Compound  Space group  Case  Method  Remark  Result  observed
Rb3KSe2Br12  P-4m2, #115  -  DFT (PBE)  -  mixing energy relative to K2SeBr6 and Rb2SeBr6 in the Fm-3m structure 0.259 meV per atom  -
BaSr2Sn3O9  P-3m1, #164  -  DFT-LDA  -  mean atomic volume 13.3 Å³/atom  -
zinc-blende gallium(III) antimonide  -  -  DFT (PBE)  -  heat of formation -0.17 eV per atom  formation enthalpy = -44 kJ/mol (zincblende, 298 K)
WMoO6  Pm, #6  2D sheet, 2-layer-thick film  rev-vdW-DF2  doubtful  valence band maximum below the vacuum level 7.87 eV  -
SnO  Pmn21  sheet, 1 layer  DFT-LDA  doubtful: it relaxed to a cell whose proportions differ from the given one's by over 8%  cleavage energy 0.32 J/m2  -
(0001) beta-trigermanium tetranitride surface  P63/m, #176  7.7 Å thick  DFT (PBE)  -  electron affinity χ 4.91 eV  -
Mg2AlIn  P2/m  Si substituting for Al, 1 in 8  DFT (PBEsol)  -  unit-cell parameter a 5.111 Å; b 3.197 Å; c-axis length 5.513 Å; mean distance between the dopant and its 12 nearest neighbours 3.080 Å; volume change per atom -0.538 %  -
In2GaTe2Se  P3m1, #156  Ge_{Ga} defect, 1 of 4 replaced  r2SCAN+rVV10  doubtful: it includes the strain energy of another functional's geometry  substitution energy E_sub 0.50 eV  -
TiNbRu4Al2  R-3m, #166  Hf_{Nb} defect, 1 of 4 replaced  PET-MAD-S 1.6 (machine-learned potential)  -  substitution energy E_sub -0.16 eV  -
(001) Co2CuAl surface  C2/c, #15  8.3 Å thick  DFT (PBEsol)  -  net spin moment 0.58 μB per atom  -
CoNiH2  P4/mmm, #123  -  LDA (VWN)  -  D(E) averaged from about 0.4 eV below to about 0.4 eV above EF 0.790 states/eV per atom; spin polarisation near the Fermi level -50.33 %; maximum site-projected spin moment 0.925 Bohr magnetons  -
Y2O3  R-3c  neutral H interstitial, 30-atom cell  r2SCAN meta-GGA  -  maximum host-atom displacement 0.104 Å  -
lithium orthothioborate  Pnma, #62  -  HSE06 hybrid DFT  -  calculated largest eigenvalue gap in the neighborhood of the Fermi level 4.134 eV; calculated energy gap between occupied and unoccupied states 4.134 eV  -
(11-20) In3P2As surface  P3m1, #156  6.3 Å thick  HSE06 hybrid DFT  -  valence band maximum below the vacuum level 5.48 eV  -
Al2AsP  Pmc21  -  DFT (PBEsol)  -  mean atomic volume 21.6 Å³/atom  -
MnCo3  Pmmm, #47  -  PET-OMat-S (machine-learned potential)  -  incompressibility 103 GPa  -
diiron trioxide  R-3c, #167  -  r2SCAN+rVV10  -  D(E) averaged from about 0.2 eV below to about 0.2 eV above EF 0.573 states/eV per atom; spin polarisation near the Fermi level 35.78 %; maximum site-projected spin moment 3.343 Bohr magnetons  ordered moment = 5 μB (α, corundum, for Fe)
YFePt4  P-6m2, #187  -  SevenNet-0 (machine-learned potential)  -  heat of formation -0.59 eV per atom  -
(010) In2AlPAs2 surface  Cm, #8  4.1 Å thick  RPBE  -  valence band maximum below the vacuum level 5.23 eV  -
purple gold (AuAl2)  -  (111) surface, 3.5 Å thick  DFT (PBEsol)  -  D(E) averaged from about 0.2 eV below to about 0.2 eV above EF 0.398 states/eV per atom  -
Hf3S4Se2  P-3m1, #164  P_{Se} defect, 1 of 8 replaced  PBE+D3(BJ)  -  unit-cell parameter a 3.634 Å; c-axis length 17.42 Å; mean distance between the dopant and its 3 nearest neighbours 2.558 Å; volume change per atom -1.430 %  -
rutile GeO2  P42/mnm  neutral Ge vacancy, under -2% of biaxial strain in the (001) plane, 24-atom cell  DFT (PBE)  doubtful: the moment doesn't fit the electron count, so bands are partly filled on this k-mesh  calculated largest eigenvalue gap in the neighborhood of the Fermi level 1.625 eV; calculated energy gap between occupied and unoccupied states 0.000 eV  undoped GeO2 (rutile, P42/mnm): optical gap = 5.35 eV (direct-allowed transition)
Ta2NbC3  P-62m, #189  -  DFT (PBEsol)  -  unit-cell parameter a 5.245 Å; c-axis length 2.996 Å; calculated density 11.42 g/cm3; average nearest-neighbor distance ⟨dNN⟩ 2.155 Å; minimum distance between any two atoms 2.141 Å  -
Ga5AlP2As4  Pm, #6  -  r2SCAN+D3(BJ)  -  calculated largest eigenvalue gap in the neighborhood of the Fermi level 1.502 eV; calculated energy gap between occupied and unoccupied states 1.502 eV  -